DFT results

Compound & Symmetry & System & Theory & Remark & Result \\
\hline
substitutional Ta at a site 5.2 Å below the Rh(110) surface & - & - & rev-vdW-DF2 & - & vertical offset of Ta above the highest atoms of the clean substrate -5.25 angstrom; Ta displacement from the ideal lattice site 0.02 angstrom; closest tantalum–rhodium contact distance 2.67 angstrom; Bader charge on Ta 1.45 e; largest atomic displacement in the host lattice 0.08 angstrom \\
amorphous Al2O3 between Pt(111) electrodes & - & Al atom (bonded to 5 O at 1.81 to 2.02 Å; 3.9 Å into the amorphous Al2O3 from the electrode's outer plane) in a stack & r2SCAN ΔSCF & atoms' shifts narrowly missed their lab check; one small model of the interface; the oxide's binding energies are probably too high & Al 2p core-level binding energy referenced to E$_F$ and calibrated against one experimental peak 74.19 eV \\
the aqueous conversion of [SrCl(OH)(H2O)5] (distorted pentagonal bipyramidal, singlet) to [SrCl(OH)(H2O)4] (octahedral, singlet) & - & balanced by liquid water & r2SCAN-D4/SMD//B3LYP-D4 with no outer waters & not checked against measurements & standard Gibbs free energy change at 25 °C 5.1 kJ/mol \\
osmium atom replacing tungsten in a free-standing 2H-WS$_2$ monolayer & - & - & rev-vdW-DF2 & a lower bound, as the guest's own compounds aren't counted; not checked against measurements & formation enthalpy of the neutral defect, ΔH$_f$(q = 0), W-rich, Os chemical potential set by hcp Os 3.28 eV; formation enthalpy of the neutral defect, ΔH$_f$(q = 0), S-rich, Os chemical potential set by hcp Os 0.79 eV \\
the reaction Ru(tmm)* → Ru(CH2C(CH)CH2)* + H* on Ru(0001) & - & tmm: trimethylenemethane & rev-vdW-DF2 & - & C-H separation at the saddle point for the dissociating bond 1.57 angstrom; absolute value of the transition-state imaginary frequency, frozen slab 807 1/cm; q$_{ads}$(TS), net Bader charge -0.52 e; zero-point energy correction to the forward activation energy -0.10 eV \\
wurtzite AlN with Be on 25% of the cation sites and Ge on 25% of the cation sites & - & stress-free, one quasi-random Al24Be12Ge12N48 cell, single domain & DFT (r2SCAN) & not checked against measurements & piezoelectric stress constant e33 0.89 C/m2; piezoelectric stress constant e31 -0.31 C/m2; piezoelectric stress constant e15 -0.16 C/m2; e31,f piezoelectric coefficient of a substrate-clamped film -0.51 C/m2 \\
all-amorphous Al$_2$O$_3$-on-SiO$_2$ stack & - & Si atom (bonded to 3 O at 1.57 to 1.63 Å and 1 F at 1.63 Å; bonded to the added F; 0.1 Å into the amorphous Al2O3 from the interface) at an O vacancy with added F (charge +1; 0.3 Å into the amorphous Al2O3 from the interface) in a stack & PBEsol ΔSCF on HSE06 geometries & atoms' shifts narrowly missed their lab check; one small model of the interface; includes a wider rearrangement of the stack; the frozen core made Si's shifts 12% too large in test molecules & ΔBE (Si 2p, same atom, with defect minus without) 1.97 eV; Si 2p chemical shift due to initial-state effects, relative to the same atom in the defect-free system 1.87 eV; final-state term of ΔE$_B$(Si 2p) relative to the same atom in the defect-free model 0.10 eV \\
the gas-phase dissociative electron attachment e⁻ + Ta(O)H2 → Ta(O)H⁻ + H & - & - & r2SCAN-D4//ωB97X-D3(BJ) & not checked against measurements & thermodynamic energy threshold E$_{thr}$ at 0 K 2.03 eV \\
gaseous Ge(NMe2)4⁺ & - & doublet, cation of: tetrakis(dimethylamino)germane & ωB97X-D3(BJ) & - & vibrational zero-point energy 9.014 eV \\
gas-phase reaction InMeCl2 → InCl2 + Me & - & - & PBE0-D3(BJ) & not checked against measurements & DH_298 (bond dissociation enthalpy) 253.5 kJ/mol; ΔS$_{rxn}$ at 298 K and 1 bar 152 J/(mol K) \\
Si substituting for Mo in amorphous MoN & - & arithmetic mean over sites & DFT (r2SCAN) & not checked against measurements; a learned potential made the glass; some hops don't start from their lowest state; sites were chosen for an easy hop of the host's atom & ΔE‡ for the hop into a neighboring Mo vacancy 0.91 eV \\
gas-phase ligand exchange Si(CH3)3(N(CH3)2) + AlCl3 → SiCl(CH3)3 + Al(N(CH3)2)Cl2 & - & - & ωB97X-D3(BJ) & - & entropy change from separated reactants to the transition state on the singlet potential energy surface at 298 K and 1 bar -206.9 J/(mol K); ZPE(TS) − ΣZPE(isolated reactants) for the singlet path 9.0 kJ/mol \\
the product complex of the gas-phase abstraction Ir(MeCp)(chd) + O → Ir(cyclo[C(CH2)CHCHCHCH])(chd) + OH & - & triplet; chd: 1,3-cyclohexadiene & r2SCAN-D4//ωB97X-D3(BJ) & not checked against measurements & ΔH_298 with respect to the isolated reactants -195.7 kJ/mol \\
V$_3$PN & Cmcm, #63 & structure optimized with r2SCAN, axes chosen so that b > c > a & LAK + Boltzmann transport with a constant mean free path & not checked against measurements & transverse orbital magnetoresistance Δρ/ρ at Bλ = 100 T nm (averaged over three axes) 1.6 %; transverse orbital magnetoresistance Δρ/ρ at Bλ = 1000 T nm (averaged over three axes) 42 %; orbital magnetoresistance with field parallel to current (average of three axes, B times mean free path = 100 T nm) 0.50 %; orbital magnetoresistance with field parallel to current (average of three axes, B times mean free path = 1000 T nm) 12 % \\
SiHMe3 adsorbed on α-cristobalite SiO2(101) with 2.4 OSiMe3 and 2.4 OH per nm² & - & molecular adsorbate, areal density 0.61 nm⁻² & r2SCAN+rVV10 & distant slab atoms move, so it may depend on the cell's size; one of several forms of this termination & nearest nonbonded approach of adsorbate Si to surface H 2.88 angstrom \\
bare anatase TiO2(101) & - & surface Ti atom (bonded to 5 O, and to Cl of the adsorbate; 0.7 Å below the adsorbate-free surface's top heavy atom; one of 3 alike) beside the adsorbed product of the step MoO2Cl* → MoO2* + Cl* (earlier: MoO2Cl2 dissociates at its bond to Cl), coverage 0.86 per nm² & r2SCAN+rVV10 & the product may have lower forms & smallest bonded Ti–O distance 1.89 angstrom; maximum Ti–O bond length 2.02 angstrom; Ti–Cl(ads) bond length 2.44 angstrom \\